First-principles data

* S6Sn2Zr, neutral Sn monovacancy in a sheet, supercell of 27 atoms: GGA-PBE (remark: doubtful) E_vac − E_CBM 5.29 eV
* BrCaPSr [P4/mmm, No. 123]: GGA-PBEsol (remark: doubtful) elastic tensor component C44 16.59 GPa, Poisson's ratio νH in the Hill approximation 0.256, speed of sound (longitudinal, polycrystalline) 4.633 km s⁻¹, transverse elastic wave velocity in the polycrystal 2.655 km s⁻¹, Debye temperature from elastic constants 291.8 K
* CdSe2Te2Zn3 [Cmm2, No. 35]: PBE+D3(BJ) directionally averaged hole effective mass (harmonic mean) 0.166 m_e
* In5GaSe6 [Cm]: r2SCAN+D3(BJ) V/N 28.7 Å³/atom